Simulation summary

Compound & Symmetry & System & Theory & Remark & Result \\
\hline
isolated K atom on a suspended pristine GaS monolayer & - & where it lands & r²SCAN+rVV10 & the spin state depends on the k-mesh & Hirshfeld atomic spin moment, K 0.01 μ_B; total spin magnetic moment 1 μ_B \\
a-Ga-Zn-O (cation ratio Ga:Zn = 1:1) & - & Zn atom (neighbours O at 1.95, 2.07, 2.28 and 2.48 Å; H at 1.59 Å; nearest metal Zn at 3.13 Å; 1.59 Å from the defect) at interstitial H (charge -1; as H on metal; nearest metals Zn at 1.6 Å, Ga at 2.6 Å, Zn at 2.6 Å, Zn at 3.0 Å and Ga at 3.1 Å) & HSE06 on r²SCAN geometries & such values missed their lab check; a learned potential made the glass; usually not the lowest form at this charge & electric quadrupole interaction constant C_Q(⁶⁷Zn) 25.4 MHz; asymmetry parameter of the nuclear quadrupole interaction 0.77 \\
InCl$_{3}$ on clean amorphous InGaZnO$_{4}$ & - & coverage 0.86 per nm², intact & ωB97M-V//r²SCAN+rVV10 & not checked against measurements; one small patch, and a learned potential made the glass; counts from the monomer, though the vapour can be largely dimers & E$_{slab}$+ads − E$_{slab}$ − E$_{ads}$,free -3.53 eV \\
amorphous In-Ga-Zn oxide (In:Ga:Zn = 4:1:1) & - & O atom (bonded to 3 In and 1 Ga; 2.90 Å from the defect) at interstitial H (charge -1; as H on metal; nearest metals In at 1.9 Å, In at 2.2 Å, In at 2.5 Å, In at 2.6 Å and Zn at 3.2 Å) & r2SCAN & such values missed their lab check; a learned potential made the glass; usually not the lowest form at this charge; includes a lasting rearrangement of the glass & ¹⁷O NMR quadrupolar coupling parameter C_Q -3.15 MHz; asymmetry parameter of the nuclear quadrupole interaction 0.81 \\
outward diffusion of O at the Si-terminated MnP-type RhSi(011) surface & - & axes b < a < c, 1.3 O atoms/nm², from its most stable site up to 2.15 Å deep to that on the surface & r²SCAN+rVV10 + harmonic transition-state theory on rescaled rev-vdW-DF2 geometries and vibrations & not checked against measurements & rate constant at 200 °C expressed as log₁₀(k/s⁻¹) 3.3; rate constant at 300 °C expressed as log₁₀(k/s⁻¹) 5.0; rate constant at 400 °C expressed as log₁₀(k/s⁻¹) 6.2 \\
reaction CH$_{2}$CCHCCH* + O* → CHCCHCCH* + OH* on the Mo(110) surface & - & - & rev-vdW-DF2 & this method missed its lab check & activation energy relative to the separately adsorbed reactants 1.29 eV \\
a-Ga-Zn-O (cation ratio Ga:Zn = 5:1) & - & Ga atom (bonded to 5 O; 3.40 Å from the defect) at an O vacancy holding one H (charge +1; as H on metal; the missing O was bonded to 2 Ga and 1 Zn; nearest metals Ga at 1.9 Å, Ga at 2.0 Å, Ga at 3.2 Å, Ga at 3.3 Å and Zn at 3.5 Å) & r2SCAN & such values missed their lab check; a learned potential made the glass & nuclear quadrupole coupling constant C_Q of ⁷¹Ga 12.5 MHz; asymmetry parameter of the nuclear quadrupole interaction 0.61 \\
LuNi$_{2}$Si$_{2}$ & I4/mmm & (101) top surface, current in that plane and perpendicular to [010], single crystal with fully diffuse surfaces & r²SCAN + a Boltzmann size-effect model & not checked against measurements; its bulk resistivity comes from a calculation that missed its lab check & 295 K resistivity of a square nanowire, 5 nm × 5 nm cross-section 26.7 μΩ-cm; 295 K resistivity of a square nanowire, 10 nm × 10 nm cross-section 19.6 μΩ-cm; 295 K resistivity of a square nanowire, 20 nm × 20 nm cross-section 16.1 μΩ-cm \\
α-quartz SiO2(0001) with 9.7 geminal silanols per nm² & - & etch step (*O)2Si(OH)2 + HI(g) → (*O)2SiI(OH) + H2O(g) (HI replacing OH), 1.44 nm² cell & r²SCAN+rVV10 & this method missed its lab check on barriers; a higher saddle may lie on the way; the saddle covers only a later part of the step & activation energy E$_{a}$, referenced to the adsorbed state 1.16 eV; transition-state energy relative to the separated reactants 0.90 eV; effective activation energy E$_{a}$,eff (largest uphill climb from any state to a later one, desorption included) 1.16 eV \\
perovskite modification of LaAlO$_{3}$ & - & (111) film at 0% biaxial strain, space group C2/c & PBEsol & not checked against measurements & deformation energy vs. the unstressed lattice 0.1 meV per formula unit; average biaxial stress (+ tensile, − compressive) 0.3 GPa \\
reaction 4 RuAl(s) + Ru(acac)3(g) → 2 Al2O3(s) + 5 Ru(s) + 39/4 C(s) + 21/4 CH4(g) & - & acac: acetylacetonate & RPBE//rev-vdW-DF2 & this method missed its lab check, putting depositions too far uphill & reaction energy (electronic) -15.90 eV; free energy change of the reaction at 200 °C, 1 bar of each gas -17.81 eV; free energy change of the reaction at 300 °C, 1 bar of each gas -18.13 eV; free energy change of the reaction at 400 °C, 1 bar of each gas -18.42 eV \\
interstitial H in a non-crystalline In-Ga-Zn mixed oxide (In:Ga:Zn = 2:1:2 by moles of metal) & - & 161-atom sample no. 3 & r2SCAN & a learned potential made the glass; not checked against measurements; the RPA puts such levels lower in energy; the trap may ionise in a larger cell & depth of the thermodynamic transition level ε(+1/-1) below the CBM, using the most stable site for each charge -0.98 eV \\